Computed values

TaNi5Zn2 [I4/mmm] by r²SCAN -> mean Bader basin volume V_Bader of Ta 12.4 Å^3, mean Bader basin volume V_Bader of Ni 11.9 Å^3, mean Bader basin volume V_Bader of Zn 11.3 Å^3
IrPt2Zn5 [I4/mmm] by r²SCAN -> mean Bader basin volume V_Bader of Ir 19.7 Å^3, mean Bader basin volume V_Bader of Pt 18.7 Å^3, mean Bader basin volume V_Bader of Zn 10.9 Å^3
La5YIn3 [P63/mcm] by r²SCAN -> mean Bader basin volume V_Bader of La 28.5 Å^3, mean Bader basin volume V_Bader of Y 22.2 Å^3, mean Bader basin volume V_Bader of In 41.9 Å^3
KTi8O16 [P-1] by r²SCAN+U -> mean Bader basin volume V_Bader of K 21.0 Å^3, mean Bader basin volume V_Bader of Ti 7.0 Å^3, mean Bader basin volume V_Bader of O 13.9 Å^3
Ba3Pd3Zn [Cmcm] by r²SCAN -> mean Bader basin volume V_Bader of Ba 29.0 Å^3, mean Bader basin volume V_Bader of Pd 28.8 Å^3, mean Bader basin volume V_Bader of Zn 21.8 Å^3
Sc3Ir2Cu [P4/mmm] by r²SCAN -> mean Bader basin volume V_Bader of Sc 10.1 Å^3, mean Bader basin volume V_Bader of Ir 24.6 Å^3, mean Bader basin volume V_Bader of Cu 20.9 Å^3
Zr5Ir2In4 [Pbam] by r²SCAN -> mean Bader basin volume V_Bader of Zr 16.0 Å^3, mean Bader basin volume V_Bader of Ir 25.0 Å^3, mean Bader basin volume V_Bader of In 24.5 Å^3
Sr3In2Sn [Cmmm] by r²SCAN -> mean Bader basin volume V_Bader of Sr 21.7 Å^3, mean Bader basin volume V_Bader of In 43.2 Å^3, mean Bader basin volume V_Bader of Sn 48.4 Å^3
ordered Sr0.8125Ca0.1875 [Amm2] by r²SCAN -> mean Bader basin volume V_Bader of Sr 49.2 Å^3, mean Bader basin volume V_Bader of Ca 75.8 Å^3
Zr2PdC [Cmcm] by r²SCAN -> mean Bader basin volume V_Bader of Zr 13.7 Å^3, mean Bader basin volume V_Bader of Pd 22.1 Å^3, mean Bader basin volume V_Bader of C 14.6 Å^3
Na2Cr2SnS6 [C2/m] by r²SCAN -> mean Bader basin volume V_Bader of Na 9.5 Å^3, mean Bader basin volume V_Bader of Cr 9.8 Å^3, mean Bader basin volume V_Bader of Sn 14.2 Å^3, mean Bader basin volume V_Bader of S 28.3 Å^3
PbCrPaO6 [P312] by r²SCAN -> mean Bader basin volume V_Bader of Pb 13.6 Å^3, mean Bader basin volume V_Bader of Cr 7.7 Å^3, mean Bader basin volume V_Bader of Pa 16.0 Å^3, mean Bader basin volume V_Bader of O 13.2 Å^3
Ba3PdIn2 [C2/c] by r²SCAN -> mean Bader basin volume V_Bader of Ba 34.2 Å^3, mean Bader basin volume V_Bader of Pd 37.5 Å^3, mean Bader basin volume V_Bader of In 44.1 Å^3
Cs2SiP2 [Ibam] by r²SCAN+rVV10 -> mean Bader basin volume V_Bader of Cs 38.8 Å^3, mean Bader basin volume V_Bader of Si 9.2 Å^3, mean Bader basin volume V_Bader of P 37.4 Å^3
BaTiRuP2 [I-4m2] by r²SCAN -> mean Bader basin volume V_Bader of Ba 25.6 Å^3, mean Bader basin volume V_Bader of Ti 10.0 Å^3, mean Bader basin volume V_Bader of Ru 19.5 Å^3, mean Bader basin volume V_Bader of P 23.8 Å^3
BaCdP [C2/m] by r²SCAN+rVV10 -> mean Bader basin volume V_Bader of Ba 29.3 Å^3, mean Bader basin volume V_Bader of Cd 24.3 Å^3, mean Bader basin volume V_Bader of P 33.8 Å^3
Hf3CuGa3 [C2/m] by r²SCAN -> mean Bader basin volume V_Bader of Hf 15.8 Å^3, mean Bader basin volume V_Bader of Cu 15.6 Å^3, mean Bader basin volume V_Bader of Ga 19.5 Å^3
Ca5Pt2Ag [I4/mcm] by r²SCAN -> mean Bader basin volume V_Bader of Ca 16.8 Å^3, mean Bader basin volume V_Bader of Pt 38.8 Å^3, mean Bader basin volume V_Bader of Ag 54.6 Å^3
Y2ScRu [Pnma] by r²SCAN -> mean Bader basin volume V_Bader of Y 20.7 Å^3, mean Bader basin volume V_Bader of Sc 18.8 Å^3, mean Bader basin volume V_Bader of Ru 40.0 Å^3
Mg2TiSn [P4/mmm] by r²SCAN -> mean Bader basin volume V_Bader of Mg 7.9 Å^3, mean Bader basin volume V_Bader of Ti 22.9 Å^3, mean Bader basin volume V_Bader of Sn 41.7 Å^3
Au5Ge2Te7 [C2] by r²SCAN+rVV10 -> mean Bader basin volume V_Bader of Au 28.6 Å^3, mean Bader basin volume V_Bader of Ge 21.9 Å^3, mean Bader basin volume V_Bader of Te 32.9 Å^3
Cr2MnC2 [Cmcm] by r²SCAN -> mean Bader basin volume V_Bader of Cr 8.8 Å^3, mean Bader basin volume V_Bader of Mn 8.7 Å^3, mean Bader basin volume V_Bader of C 9.6 Å^3
Ca2Mg2Al15 [R-3m] by r²SCAN -> mean Bader basin volume V_Bader of Ca 14.9 Å^3, mean Bader basin volume V_Bader of Mg 6.6 Å^3, mean Bader basin volume V_Bader of Al 20.9 Å^3
TaCu4Au [F-43m] by r²SCAN -> mean Bader basin volume V_Bader of Ta 14.1 Å^3, mean Bader basin volume V_Bader of Cu 11.3 Å^3, mean Bader basin volume V_Bader of Au 19.1 Å^3